{"compound": "AlN (aluminium nitride)", "system": "Na-on-Al substitution (Na_Al), μ_tot(q = -1) = 1 μB, μ_tot(q = -2) = 0 μB", "method": "DD-r2SCAN", "remark": "such barriers missed their lab check, and real ones can be far lower", "Marcus capture barrier (hole capture at charge -2) [eV]": 0.72}
{"compound": "C (carbon)", "space_group": "Fd-3m", "system": "S–H defect pair (S_C–H_i), μ_tot(q = +1) = 0 μB, μ_tot(q = 0) = 1 μB", "method": "DD-r2SCAN", "remark": "such barriers missed their lab check, and real ones can be far lower", "Marcus capture barrier (electron capture at charge +1) [eV]": 0.50}
{"compound": "rhombohedral LaAlO3", "space_group": "R-3c", "system": "N on O's site, net spin 1 μB at charge +4 and 0 μB at charge +3", "method": "r²SCAN", "remark": "it has rearranged away from the named sites; one charge would lose its carrier to a band; from an extrapolated curve; such barriers missed their lab check, and real ones can be far lower", "Marcus capture barrier (electron capture at charge +4) [eV]": 2.35, "classical capture barrier from the configuration-coordinate curves (hole capture at charge +3) [eV]": 0.43, "Marcus capture barrier (hole capture at charge +3) [eV]": 0.44}
{"compound": "Si (elemental silicon)", "system": "Bi–Te defect pair (Bi_Si–Te_Si), μ_tot(q = +3) = 0 μB, μ_tot(q = +2) = 1 μB", "method": "HSE06", "remark": "one charge is never the lowest (negative U); the pair isn't bound at some charges; other motions may carry the capture; such barriers missed their lab check, and real ones can be far lower", "Marcus capture barrier (electron capture at charge +3) [eV]": 1.02}
{"compound": "bixbyite indium sesquioxide", "system": "Ga–vacancy defect pair (Ga_In–V_In), 6-fold O-coordinated In site (mean distance 2.19 Å) and 6-fold O-coordinated In site (mean distance 2.19 Å), total magnetic moment 0 μB for q = -1 and 1 μB for q = -2, metastable configuration for q = -1", "method": "HISS", "remark": "a lower electronic state was found; one charge is never the lowest (negative U); one vibration describes it poorly; from an extrapolated curve; such barriers missed their lab check, and real ones can be far lower", "Marcus capture barrier (electron capture at charge -1) [eV]": 0.65}
{"compound": "monoclinic gallia", "system": "H–O defect pair (H_i–O_i), total spin moment of 1 μB in the 0 charge state and 0 μB in the -1 charge state, with a metastable structure in the -1 charge state", "method": "r²SCAN", "remark": "one charge is never the lowest (negative U); the carrier changes its orbital on the way; the host also self-traps holes; such barriers missed their lab check, and real ones can be far lower", "Marcus capture barrier (hole capture at charge -1) [eV]": 0.00}
{"compound": "2H-tungsten(IV) selenide", "system": "P-on-Se substitution (P_Se), μ_tot(q = 0) = 1 μB, μ_tot(q = -1) = 0 μB", "method": "DD-r2SCAN", "remark": "depends on the cell's size; such barriers missed their lab check, and real ones can be far lower", "Marcus capture barrier (hole capture at charge -1) [eV]": 0.27}
{"compound": "GaN (gallium(III) nitride)", "system": "O–vacancy defect pair (O_N–V_N), total spin moment of 0 μB in the +2 charge state and 1 μB in the +1 charge state, with a metastable structure in the +2 charge state", "method": "HISS", "remark": "the pair isn't bound at some charges; such barriers missed their lab check, and real ones can be far lower", "Marcus capture barrier (electron capture at charge +2) [eV]": 0.02, "classical capture barrier from the configuration-coordinate curves (hole capture at charge +1) [eV]": 1.47, "Marcus capture barrier (hole capture at charge +1) [eV]": 1.38}
{"compound": "HfZrO4 (hafnium zirconate)", "space_group": "Pc", "system": "C–H defect pair (C_O–H_i), O site, CN = 1 Hf + 2 Zr, ⟨d⟩ = 2.11 Å, M = 0 μB (q = +3) and 1 μB (q = +2), metastable geometry for q = +2", "method": "HISS", "remark": "it has rearranged away from the named sites; one charge is never the lowest (negative U); the carrier changes its orbital on the way; such barriers missed their lab check, and real ones can be far lower", "Marcus capture barrier (electron capture at charge +3) [eV]": 0.00}
{"compound": "m-zirconium oxide", "system": "O self-interstitial (O_i), μ_tot(q = +1) = 1 μB, μ_tot(q = 0) = 0 μB", "method": "DD-r2SCAN", "remark": "one charge is never the lowest (negative U); one vibration describes it poorly; from an extrapolated curve; such barriers missed their lab check, and real ones can be far lower", "Marcus capture barrier (electron capture at charge +1) [eV]": 1.52}
{"compound": "cubic yttrium(III) oxide", "space_group": "Ia-3", "system": "Sb-on-Y substitution (Sb_Y), Y site surrounded by 6 O atoms averaging 2.28 Å away, m_tot(q = -1) = 1 μB, m_tot(q = -2) = 0 μB", "method": "r²SCAN", "remark": "one charge is never the lowest (negative U); the host also self-traps holes; such barriers missed their lab check, and real ones can be far lower", "Marcus capture barrier (hole capture at charge -2) [eV]": 1.41}
{"compound": "α-quartz silicon dioxide", "system": "Zr–vacancy defect pair (Zr_Si–V_Si), μ_tot(q = +1) = 1 μB, μ_tot(q = 0) = 0 μB", "method": "DD-r2SCAN", "remark": "such barriers missed their lab check, and real ones can be far lower", "Marcus capture barrier (hole capture at charge 0) [eV]": 0.08}